formula; symmetry; case; theory; calculated max. energy gap near EF [eV]; calculated E_gap (HOMO-LUMO) [eV]
HfZrTi2O8; P2; -; DFT (PBE); 2.830; 2.830
Y2ScGaN4; R3m; neutral oxygen in an interstitial position (O_{i}), periodic cell with 32 atoms; HSE06+D3(BJ)-ATM; 1.581; 1.581
Y3ScO6; R3; -; DFT (PBEsol); 4.564; 4.564
GeSb2Te4 (GST124); -; atomically thin sheet; PBE0@PBE; 1.212; 1.212